Computed values

## Pt1 S1 Se5 Sn2 (Cm)
r2SCAN+rVV10 results
hole mass (harmonic mean over directions): 0.419 m_e
highest zone-centre vibration of the computed cell: 294.0 cm⁻¹
energy of mixing from Sn2PtSe6 and Sn2PtS6 in the P-31m structure: 2.753 meV/atom

## Ag2 Al1 B1 Se2 Te2 (C2)
DFT-r2SCAN results
remark: doubtful
hole mass (harmonic mean over directions): 0.711 m_e

## Lu1 Mg1 N1 O1 (P4/mmm)
vdW-DF2 results
hole mass (harmonic mean over directions): 0.268 m_e

## Cs1 Fr2 I6 K3 (C2/m)
DFT-r2SCAN results
hole mass (harmonic mean over directions): 1.301 m_e